Calculated properties

CCSD(T)//ωB97X-D3(BJ) predicts that dissociative electron ionisation of isolated SO2H2 to HSO2⁺ + H + 2e⁻ (cation rearranged) (remark: not checked against measurements) has a thermodynamic threshold (T = 0 K) of 10.87 eV. ωB97M-V/SMD//B3LYP-D4 predicts that the first transition state in the aqueous cleavage of the Si-Ge bond of SiH(GeH3)2-GeH3 (a cluster model of SiGe) by HF (3 further explicit waters, etchant at 1 mol/L, associative path; at this point: Si-F forms and 2 H transfers) has a Wiberg bond index of the Si–Ge bond to the leaving group of 0.78, a q_IAO(central Si) of 0.45 e, a leaving Ge atom charge (IAO) of 0.02 e and a bond order (Wiberg) of the nascent Si–F bond of 0.26.